Computed values

crystal, symmetry, theory, result
Sc7GaN7, P4/mmm, r2SCAN, area-weighted mean surface energy from the Wulff construction 0.70 J/m^2; largest {hkl} Wulff area fraction 63 %; flatness of the equilibrium crystal shape 3.61; elongation of the crystal's equilibrium form 1; Wulff shape sphericity Ψ 0.68; formation energy of a 5 nm nanoparticle -1.850 eV per atom
Ba4CuTa3N8, "P21/c, no. 14", "a learned potential, on a structure that the potential relaxed and DFT didn't", "volume after relaxation with a machine-learning interatomic potential instead of DFT 17.98 Å3/atom; MLIP formation energy (MLIP-relaxed structure, no DFT relaxation) -1.015 eV per atom; energy relative to competing phases from a machine-learning potential, on a geometry optimized with the potential but not with DFT 71 meV per atom"
BaTaN2, "P4/nmm, no. 129", r2SCAN+rVV10, mass density 8.49 g/cm³; decomposition energy ΔEd (compound minus competing phases) 146 meV per atom; cohesion energy 6.28 eV per atom; density of states at the Fermi level 0.55 per eV per atom
Li2La3AlTa2O12, I41/acd, HSE06, net spin moment 0.00 μB/atom